DFT (PBEsol) gives tetragonal TlInSeCl$_{6}$ in I$\bar{4}$, tetragonal (uniaxial strain ε = -2.4% along [001]) a computed band gap of 1.9 eV.
DFT (PBEsol) gives Nb5Cu in Cmmm a density of states within about 0.2 eV of the Fermi energy of 1.049 states/eV per atom, a Voigt–Reuss–Hill shear modulus of 54.51 GPa, a polycrystalline Young's modulus (Hill) of 148.6 GPa, a ν$_{H}$ of 0.363, a polycrystalline longitudinal sound velocity of 5.361 km/s and a transverse wave speed c$_{T}$ in a polycrystalline solid of 2.487 km/s.
DFT (r2SCAN) predicts that hexagonal Ti$_{6}$InGe in P$\bar{6}$m2, hexagonal has a computed band gap of 0.0 eV.
DFT (r2SCAN) predicts that monoclinic SrHfV$_{2}$O$_{8}$ in C2/m, monoclinic (uniaxial strain ε = -1.5% along [001]) has a computed band gap of 3.5 eV.